Computed values

dissociation of adsorbed CH into C and H adatoms on Rh(211) with 5.6 preadsorbed C atoms per nm², cell cross-section 1.07 nm^2
functional: harmonic transition-state theory on optB88-vdW//rev-vdW-DF2
remark: the same calculation in rev-vdW-DF2 missed its lab check on clean surfaces' barriers; the layer rearranges into a lower form than its reference; the layer has a lower arrangement that the search missed; the surface itself rearranges; counts from the reactant's rearranged layer
log10 of the forward rate constant in s⁻¹ at 200 °C: 1.5
log10 of the forward rate constant in s⁻¹ at 300 °C: 3.6
log10 of the forward rate constant in s⁻¹ at 400 °C: 5.1
log10 of the reverse reaction rate per site in s⁻¹ at unit coverages and 300 °C: 7.1

the reaction Al(Me-amd)(CH3)* → Al(CH3)* + Me-amd* on Al-terminated NiAl(100), Me-amd: N,N'-dimethylacetamidinate
functional: harmonic transition-state theory on RPBE//rev-vdW-DF2
log10 of the forward rate constant in s⁻¹ at 200 °C: 7.8
log10 of the forward rate constant in s⁻¹ at 300 °C: 8.8
log10 of the forward rate constant in s⁻¹ at 400 °C: 9.5
log10 of the reverse reaction rate per site in s⁻¹ at unit coverages and 300 °C: 3.7